Computed values

lithium(100) on Ti₄O₅(100) by r2SCAN+rVV10 -> work of separation 1.89 J m-2, shortest distance across the interface 1.88 angstrom, work function difference (film minus the substrate) -0.238 eV
P63/mcm Zr5Al3C(10-10) on F-43m GaAs(110) by r2SCAN+rVV10 (remark: this method failed a lab check: work of separation) -> work of separation 2.05 J m-2
Ba₂Nb₅O₉(001) on AuSn(10-11) by r2SCAN+rVV10 -> work of separation 1.25 J m-2, shortest distance across the interface 2.65 angstrom, work function difference (film minus the substrate) -2.66 eV
R-3m Ba3Nb2O8(01-12) on Pnma SrCO3(001), fit 2 by r2SCAN+rVV10 -> work of separation 0.795 J m-2, shortest distance across the interface 2.37 angstrom, interface dipole Δ 0.679 eV
Im-3m Li(100) on Pm-3n V3Si(100) by r2SCAN+rVV10 -> work of separation 2.06 J m-2, shortest distance across the interface 2.51 angstrom, work function difference (film minus the substrate) -1.36 eV
cobalt aluminide (111) on Ta₃AlC₂(0001) by r2SCAN+rVV10 -> work of separation 5.25 J m-2, shortest distance across the interface 2.31 angstrom, work function difference (film minus the substrate) -0.577 eV
platinum diarsenide (110) on tungsten diselenide (0001) by r2SCAN+rVV10 -> work of separation 0.342 J m-2, shortest distance across the interface 2.97 angstrom, interface dipole Δ 0.202 eV
calcium fluoride (111) on gold(III) oxide (100) by r2SCAN+rVV10 -> work of separation 0.370 J m-2, shortest distance across the interface 2.61 angstrom, interface dipole Δ -0.0560 eV